inverse spinel nickel ferrite [Imma], u: 5.0, double counting: following, bands: pbesol, kelvin: 600, wavelength: 633; PBEsol+DMFT at 600 K with U = 5 eV and no U on the anions, paramagnetic, at long wavelengths; long-wave refractive index by DMFT 2.18 [experiment: NiFe2O4 (trevorite, Fd-3m): refractive index 2.3 (at 589 nm)]
CaFeTeO₆ [P312]; PBEsol+DMFT at 600 K with no U on the anions, paramagnetic, at long wavelengths; long-wave refractive index by DMFT 2.484
Sr(VO)₂(PO₄)₂ [Fdd2]; r2SCAN+DMFT at 600 K with no U on the anions, paramagnetic, at long wavelengths; long-wave refractive index by DMFT 1.98
Mg₂Ni₃O₈ [R-3m], double counting: following, bands: r2scan, kelvin: 600, wavelength: 633; r2SCAN+DMFT at 600 K with no U on the anions, paramagnetic, at long wavelengths; long-wave refractive index by DMFT 2.99
murdochite-type Ni₆MnO₈, u: 5.0, double counting: following, bands: r2scan, kelvin: 600, wavelength: 633; r2SCAN+DMFT at 600 K with U = 5 eV and no U on the anions, paramagnetic, at long wavelengths; long-wave refractive index by DMFT 2.38
CrSnAsO₆ [P-31c], double counting: following, bands: r2scan, kelvin: 600, wavelength: 633; r2SCAN+DMFT at 600 K with no U on the anions, paramagnetic, at long wavelengths; long-wave refractive index by DMFT 2.323
alpha-quartz-type FePO4 [P3121]; PBEsol+DMFT at 600 K with no U on the anions, paramagnetic, at long wavelengths; long-wave refractive index by DMFT 1.625 [experiment: FePO4 (heterosite, Pnma): refractive index 1.89 (at 589 nm, middle principal value, natural mineral, may contain Mn)]
spinel cobalt chromite; r2SCAN+DMFT at 600 K with no U on the anions, paramagnetic, at long wavelengths; long-wave refractive index by DMFT 2.26
hexagonal FeInO₃; PBEsol+DMFT at 600 K with no U on the anions, paramagnetic, at long wavelengths; long-wave refractive index by DMFT 2.09
Fe7Si4O16 [P21/c]; PBEsol+DMFT at 600 K with no U on the anions, paramagnetic, at long wavelengths (remark: with a gap that is probably too wide); long-wave refractive index by DMFT 1.797
Bi2FeGaO6 [P1]; PBEsol+DMFT at 600 K with no U on the anions, paramagnetic, at long wavelengths; long-wave refractive index by DMFT 2.40
GaCrTeO₆ [P4₂nm]; r2SCAN+DMFT at 600 K with no U on the anions, paramagnetic, at long wavelengths; long-wave refractive index by DMFT 2.23